DFT results

HSEsol gives a (0001)-oriented β-Si$_3$N$_4$ surface in P6$_3$/m, #176 (slab thickness = 5.9 Å) an ionization energy of 7.0 eV.
MACE-MPA-0 (machine-learned potential) predicts that a neutral Ru vacancy in RuAl2 in I4/mmm (27-atom cell, Al-rich) has a formation energy of 0.6 eV.
LDA gives the (110) surface of PtCu in P4mm (5.8 Å film) a mean distance to the nearest neighbour of 2.516 Å, a distance between the film's outermost nuclei of 3.899 Å and a shortest distance between two atoms of 2.419 Å.
LDA predicts that a bismuth-for-titanium substitution in TiTaCN in R3m, #160 (1/13 substitution) (remark: doubtful: it includes the strain energy of another functional's geometry) has a substitution energy of 9.3 eV.
PET-OMat-S (machine-learned potential) gives a (110)-oriented TiNiCuZn surface in P4mm, #99 (slab thickness = 8.6 Å) a surface energy of 1.4 J/m².
PBE predicts that AlBAs$_2$ in P-4m2, #115 (remark: doubtful) has a static dielectric constant of 13.
rev-vdW-DF2 gives a 2D sheet of 1T-GeI$_2$ (2 monolayers) an ionization energy of 6.0 eV.
MS2 predicts that a (110)-oriented orthorhombic SnS surface in Pnma, #62 (slab thickness = 5.7 Å) has an ionization energy of 5.3 eV. Experiment gives SnS (Pnma) an ionisation energy of 4.71 eV (single crystal, 300 K, XPS).